Computed values

rock-salt EuS [Fm-3m]; B3LYP; Eu spin moment: 6.89 μB
EuB6 [Pm-3m]; DFT-PBEsol; Eu spin moment: 6.61 μB
EuZn2P2 [P-3m1]; vdW-DF2; Eu spin moment: 6.77 μB
In2EuAs2 [P63/mmc]; PBE0; Eu spin moment: 6.93 μB
EuPO4 [P21/c]; rVV10; Eu spin moment: 6.04 μB
EuKGeS4 [P21]; rVV10; Eu spin moment: 6.36 μB
EuRu4Sb12 [Im-3]; DFT (LDA); Eu spin moment: 6.77 μB
EuF3 [Pnma]; optB86b-vdW; Eu spin moment: 5.94 μB
KEuPSe4 [P21/m]; rVV10; Eu spin moment: 6.71 μB
LiEuPSe4 [Ama2]; AM05; Eu spin moment: 6.73 μB
tetragonal VEuO4 [I41/amd]; revPBE; Eu spin moment: 6.05 μB
Eu3Fe5O12 [Ia-3d]; HSEsol; Eu spin moment: 5.91 μB; Fe spin moment: 3.99 μB
Eu3In2P4 [Pnnm]; r²SCAN+D4; Eu spin moment: 6.81 μB
Eu2ZnGe2OS6 [P-421m]; r²SCAN+rVV10; Eu spin moment: 6.79 μB
EuK2SiSe5 [P21/c]; DFT-PBEsol; Eu spin moment: 6.74 μB
rock-salt EuTe [Fm-3m]; HSE06+D3; Eu spin moment: 6.94 μB [experiment: ordered moment = 6.94 μB (NaCl type, for Eu, extrapolated to 0 K)]
Eu3S4 [I-43d]; RPBE; Eu spin moment: 6.46 μB
W3Eu2O12 [C2/c]; PBE+D3 (remark: D3 may have made this false); Eu spin moment: 5.99 μB
perovskite MnEuO3; rev-vdW-DF2; Eu spin moment: 6.27 μB; Mn spin moment: 2.67 μB
EuSe2 [I4/mcm]; PBE0; Eu spin moment: 6.93 μB
cubic EuF2; r²SCAN0; Eu spin moment: 6.84 μB